Computed values

CrSBr [Pmmn], sheet, 1 layer by DFT-LDA => electron affinity (EA) 5.47 eV
MoCSi [I4mm, #107], As on the C site, substitution level 1/9 by DFT (PBEsol) => DOS within ~0.4 eV of E_F 0.475 states/eV per atom
CdSnAs2 [R-3m] by PET-OMAD-S (machine-learned potential) => volume per atom 22.3 Å^3/atom
L1₀-ordered AgAu, (101) face, 9.6-Å-thick slab by MACE-MPA-0 (machine-learned potential) => E_surf 0.68 J m⁻²